Computed values

Within DFT-r2SCAN, a (10-10)-oriented TlZnCe surface (P63/mmc) (outermost layer ZnTl, subsurface 2 Ce) is found to have a tensile surface stress averaged over directions of 1.7 N/m.

Within DFT-r2SCAN, a (010)-oriented InCuSeS surface (Cc) (outermost layer Se, subsurface In) is found to have a tensile surface stress averaged over directions of 0.2 N/m.

a (10-10)-oriented Sn3Zr5P surface (P63/mcm) (outermost layer Sn, subsurface Zr) was studied in DFT-r2SCAN, where its tensile surface stress averaged over directions equals 2.8 N/m.

The (010) surface of Er4Pt9Al24 (P-1) (ending in Al over PtAl) was studied in DFT-r2SCAN, where its tensile surface stress averaged over directions equals 1.8 N/m.

Within DFT-r2SCAN, a (101)-oriented Nb2Sr3O7 surface (I4/mmm) (outermost layer a half-occupied layer of Sr, subsurface O, Sr and O) is found to have a tensile surface stress averaged over directions of 1.0 N/m.

a (010)-oriented AlAgSeS surface (Cc) (outermost layer S, subsurface Al) was studied in DFT-r2SCAN, where its tensile surface stress averaged over directions equals 0.6 N/m.

a (100)-oriented Pt3Ca5 surface (I4/mcm) (outermost layer Ca, subsurface Pt) was studied in DFT-r2SCAN, where its tensile surface stress averaged over directions equals -0.3 N/m.

The (10-10) facet of rubidium hexafluorohafnate(IV) (P-3m1) (outermost layer Rb, subsurface F) was studied in DFT-r2SCAN, where its tensile surface stress averaged over directions equals 0.1 N/m.